K1 Mg1 P1 (P4/nmm, #129) was studied in r2SCAN+rVV10, where its magnetic moment equals 0.00 μB/atom.
Within r²SCAN, O4 Sb1 V1 (Pnna, #52) is found to have a magnetic moment of 0.00 μB/atom.